Calculated properties

Within r2SCAN+rVV10, the reaction Si-H* + BuSH → Si-SBu* + H2 (BuSH = butanethiol) on hydrogen-terminated silicon (110) surface with one H atom on each topmost Si (simulation cell cross-section 1.25 nm²) (remark: not checked against measurements) is found to have a reaction energy from the separated reactants to the adsorbed products of -0.74 eV, an overall energy change of reaction from isolated reactants to isolated products of -0.70 eV and an energy required to desorb the gaseous product of 0.04 eV. Within RPBE//r2SCAN+rVV10, the reaction SiH3(nBu) → C4H11Si* + H* (by C-H scission, with the H going to the surface's N; SiH3(nBu) = butylsilane) on bare TiN(100) (1.16 nm² cell) (remark: not checked against measurements) is found to have an adsorbed-product state energy with respect to the isolated reactants (with annealing of the surface) of 1.71 eV. The etch step *Al + *NH2 + HF(g) → *Al-F + NH3(g) (HF turning NH2 into NH3) on (10-10)-oriented AlN with one Al–NH2 bond per surface Al and one N–H bond per surface N (supercell cross-section 0.93 nm²) was studied in r2SCAN+rVV10 (remark: not checked against measurements), where its relative energy of the separated products (separated reactants = 0) equals -1.44 eV, its ΔE (separated reactants → adsorbed products) equals -1.85 eV and its desorption energy E_des of the volatile product equals 0.41 eV. Within r2SCAN+rVV10//rev-vdW-DF2, the reaction RuO(OH)* + H* → RuO* + H2O* on Al-terminated RuAl(100) (remark: this method puts whole depositions too far uphill) is found to have a reaction energy relative to isolated adsorbed species, without coadsorbate interactions of 1.10 eV. H loss from cyclo[C(CHCH2)CHCHCHCHCH]* to the surface, giving cyclo[C(CHCH)CHCHCHCHCH]* + H*, on Ru(10-11) was studied in RPBE//rev-vdW-DF2 (remark: not checked against measurements), where its reaction energy relative to isolated adsorbed species, without coadsorbate interactions equals -0.16 eV. Within r2SCAN+rVV10, the reaction Mo(CO)6 → Mo(CO)5* + CO* at a full inhibitor layer of bis(dimethylamino)dimethylsilane (bound by SiMe2(NMe2)2 → SiC4H12N* + C2H6N*; 1.3 per nm²), less one molecule per cell, on bare W(110) (1.48 nm² cell) (remark: not checked against measurements) is found to have a reaction energy from the separated reactants to the adsorbed products of -5.86 eV. the reaction Ir(CH2CHCH2)3* → Ir(CH2CHCH2)2(CH2CCH2)* + H* on Si-terminated IrSi(011) (axes b < a < c) was studied in RPBE//rev-vdW-DF2 (remark: this method puts whole depositions too far uphill), where its reaction energy relative to isolated adsorbed species, without coadsorbate interactions equals -0.49 eV. Within RPBE//rev-vdW-DF2, the SiH3CH2CHCH2* fragmentation step giving CH2CHCH2* + SiH3* on a CoSi(100) slab with an Co/Si mixed termination (remark: not checked against measurements) is found to have a reaction energy relative to isolated adsorbed species, without coadsorbate interactions of -0.10 eV. Within rev-vdW-DF2//r2SCAN+rVV10, the etch step *NH2 + *NH → *N + NH3(g) (NH3 forming from NH2 and a neighbouring NH; once the site has reacted with 3 HCl) on unmodified β-Si3N4(0001) surface (1.50 nm^2 surface supercell) (remark: not checked against measurements; the initial surface may have a lower form; the surface is metastable, as it has a lower form) is found to have an overall reaction energy to the desorbed products of 1.55 eV and a reaction energy with the products still adsorbed of -0.29 eV. Within optB88-vdW//rev-vdW-DF2, the reaction Ni(CH2CHCH2)(Cp)* + O* → Ni(CH2CHCH)(Cp)* + OH* on Ni(111) (remark: this method puts whole depositions too far uphill) is found to have a reaction energy relative to isolated adsorbed species, without coadsorbate interactions of -1.36 eV. Within rev-vdW-DF2, the reaction MoH(Cp)* → Mo(Cp)* + H* on Mo(111) (remark: this method puts whole depositions too far uphill) is found to have a reaction energy relative to isolated adsorbed species, without coadsorbate interactions of -0.13 eV. the elementary step CHCCCH2CHC* + O* → CHCCCHCHC* + OH* on Rh(211) was studied in RPBE//rev-vdW-DF2 (remark: not checked against measurements), where its reaction energy relative to isolated adsorbed species, without coadsorbate interactions equals -0.12 eV. Within RPBE//rev-vdW-DF2, the decomposition of surface-bound Ti(CH3)Cl2 to surface-bound TiCl2 and CH3 on silicon-terminated C54-TiSi2(111) (remark: this method puts whole depositions too far uphill; a pose that displaces a surface atom is lower) is found to have a reaction energy relative to isolated adsorbed species, without coadsorbate interactions of -0.68 eV. The reaction O-H* + AlMe2(OiPr) → O-AlMe2* + iPrOH (AlMe2(OiPr) = isopropoxodimethylaluminium) at a full inhibitor layer of (dimethylamino)trimethylsilane (bound by SiMe3(NMe2) + H* → SiC3H9* + C2H7N; 2.7 per nm²) on amorphous Al2O3 with 7.2 OH per nm² (1.11 nm² cell) was studied in optB88-vdW//r2SCAN+rVV10 (remark: not checked against measurements; one patch of a glass that a learned potential made; the slab has a lower form), where its reaction energy from the separated reactants to the adsorbed products equals -1.33 eV and its overall energy change of reaction from isolated reactants to isolated products equals -0.35 eV. The reaction Si-O + HCl → Si-Cl + H-O of one molecule with one Si-O bond in fluorosilicate glass (SiOF) with 7% F (modelled as Si36F8O68) (at one 1.62 Å bond picked for a low product, with the attacked Si bonded to 1 F and 3 O, and the leaving O to 2 Si at an angle of 135° to the bond) was studied in r2SCAN on r2SCAN+rVV10 geometries (remark: the same calculation in r2SCAN+rVV10 missed its lab check on reaction energies; the glass is a bond-switching model), where its ΔrE relative to the infinitely separated molecule and glass, negative if exoergic equals -0.02 eV. Within rev-vdW-DF2, the reaction SiHF2* → SiHF* + F* on Ni-terminated δ-Ni2Si(100) (axes b < a < c) (remark: not checked against measurements) is found to have a reaction energy relative to isolated adsorbed species, without coadsorbate interactions of 0.70 eV.